DFT-r2SCAN gives AlN5Ni2Zr2 (space group Amm2, no. 38) (remark: the magnetic order is undecided) a maximum atomic magnetic moment μ_max of 0.12 Bohr magnetons, a μ_0M_s of 0.03 T and an abs(P(EF)) of 70 %. DFT-r2SCAN predicts that BaIr3La5 (space group P3m1, no. 156) (remark: the magnetic order is undecided) has a maximum atomic magnetic moment μ_max of 0.23 Bohr magnetons, a μ_0M_s of 0.01 T, an abs(P(EF)) of 6 % and an E(lowest non-FM order) − E(FM) of 2 meV per magnetic atom. DFT-r2SCAN gives FePSi (space group P4/nmm, no. 129) (remark: the magnetic order is undecided) a maximum atomic magnetic moment μ_max of 1.05 Bohr magnetons, a μ_0M_s of 0.00 T, an abs(P(EF)) of 0.00 % and an E(lowest non-FM order) − E(FM) of -3 meV per magnetic atom. r2SCAN+U predicts that Mg3Mo2O6 (space group C2/c, no. 15) has a maximum atomic magnetic moment μ_max of 1.69 Bohr magnetons and a μ_0M_s of 0.00 T. r2SCAN+rVV10 predicts that InO3Ru (space group Pnma, no. 62) has a maximum atomic magnetic moment μ_max of 0.62 Bohr magnetons, a μ_0M_s of 0.21 T, an abs(P(EF)) of 100 % and an E(lowest non-FM order) − E(FM) of 10 meV per magnetic atom. DFT-r2SCAN gives VO (space group C2/m) a maximum atomic magnetic moment μ_max of 1.46 Bohr magnetons, a μ_0M_s of 0.00 T and an abs(P(EF)) of 0.00 %. r2SCAN+U gives CaF7NiY (space group P21, no. 4) a maximum atomic magnetic moment μ_max of 1.75 Bohr magnetons, a μ_0M_s of 0.00 T and an E(lowest non-FM order) − E(FM) of -11 meV per magnetic atom. r2SCAN+rVV10 predicts that Mg2FeO3(OH)2 (space group P63/mmc) has a maximum atomic magnetic moment μ_max of 2.85 Bohr magnetons, a μ_0M_s of 0.00 T and an E(lowest non-FM order) − E(FM) of -186 meV per magnetic atom. r2SCAN+U predicts that O3Ti2 (space group C2/c, no. 15) has a maximum atomic magnetic moment μ_max of 0.64 Bohr magnetons, a μ_0M_s of 0.00 T and an E(lowest non-FM order) − E(FM) of -16 meV per magnetic atom. DFT-r2SCAN predicts that Al2CoFeNi2 (space group P-3m1, no. 164) has a maximum atomic magnetic moment μ_max of 3.08 Bohr magnetons, a μ_0M_s of 0.00 T, an abs(P(EF)) of 0.00 % and an E(lowest non-FM order) − E(FM) of -13.1 meV per magnetic atom. DFT-r2SCAN predicts that Fe4Si5V2 (space group Ibam, no. 72) (remark: the magnetic order is undecided) has a maximum atomic magnetic moment μ_max of 1.67 Bohr magnetons, a μ_0M_s of 0.32 T, an abs(P(EF)) of 25 % and an E(lowest non-FM order) − E(FM) of -1 meV per magnetic atom. DFT-r2SCAN gives O3OsTl (space group P1, no. 1) a maximum atomic magnetic moment μ_max of 0.95 Bohr magnetons, a μ_0M_s of 0.00 T and an abs(P(EF)) of 0.00 %.